Formula & Case & Theory & Remark & Result \\
\hline
freestanding HfO$_{2}$ membrane with (001) faces and 2 cation layers, derived from the monoclinic P21/c polymorph & 2 O replaced by 2 F apiece on each surface per 26 Å² cell & one-shot HSE06 on r²SCAN+rVV10 orbitals and geometries & not checked against measurements & surface energy γ (mean of both faces, relative to the crystal and free HF and H2O at 0 K) -0.98 J/m2; excess energy over the bulk monoclinic (P21/c) polymorph and free HF and H$_{2}$O molecules at 0 K -803.3 meV per cation; ΔE per O → 2 F exchange vs. the bare slab (HF in, H$_{2}$O out, negative if favorable) -2.335 eV; change in ionization potential relative to the bare film (from the bulk VBM, averaged over both surfaces) 2.23 eV \\
freestanding ZrO$_{2}$ membrane with (111) faces and 3 cation layers, derived from the monoclinic P21/c polymorph & unpassivated & LDA on r²SCAN+rVV10 geometries & not checked against measurements & surface energy γ (mean of both faces) 1.50 J/m2; relative energy with the bulk monoclinic (P21/c) phase set to zero 772.0 meV per cation; absolute difference in E$_{vac}$ between the top and bottom surfaces 0.00 eV \\